the reaction Ni(Me-amd)* → Ni* + Me-amd* on Si-terminated NiSi2(111) precovered with 5.2 Cl per nm², 1.15 nm² cell, Me-amd: N,N'-dimethylacetamidinate by rev-vdW-DF2 -> nickel-nitrogen distance in the activated complex (bond being broken) 2.04 Å, magnitude of the imaginary frequency at the transition state in the rigid-slab approximation 35 cm-1, Q_ads^TS (Bader, net) -0.52 e, ΔZPE‡ (forward) -0.04 eV